Calculated properties

Task: estimate the RPBE result for OsPtO4 in Cmmm.
Answer: E_f -0.62 eV/atom

Task: estimate the PBEsol result for Ba2SrPbSn4O12 in I4/mmm (remark: doubtful: it includes the strain energy of another functional's geometry).
Answer: E_f -2.11 eV/atom

Q: What does RPBE give for TiHfZn2Cu4Se8 in C2 (remark: doubtful: it includes the strain energy of another functional's geometry)?
A: The E_f is -0.54 eV/atom.

Q: What does PET-MAD-S 1.6 (machine-learned potential) give for Mo2WN3 in P-6m2?
A: The E_f is -0.37 eV/atom.